Formula; Space group; Case; Functional; Remark; Result
CrFeAs; P-62m, no. 189; -; DFT-PBE; not the ground state; formation energy per atom -0.09 eV per atom
NbVN2; Pmm2, no. 25; -; SevenNet-l3i5 (machine-learned potential); without LO-TO splitting; ω_max(Γ) 605 cm-1
LuAl2GaO6; R3, no. 146; -; SevenNet-l3i5 (machine-learned potential); -; "G_VRH 86.38 GPa; VRH Young's modulus 224.0 GPa; elastic tensor component C11 339.4 GPa; elastic tensor component C12 153.2 GPa; elastic tensor component C13 99.75 GPa; elastic tensor component C33 285.4 GPa"
wurtzite indium monoantimonide; P63mc, no. 186; (0001) in-plane biaxial strain of -1.5%, no out-of-plane cell relaxation; PET-OMAD-S+D3(BJ) (machine-learned potential); -; "E(ε) − E(0) 5.010 meV/atom; direction-averaged in-plane stress σip (positive for tension) -1.704 GPa"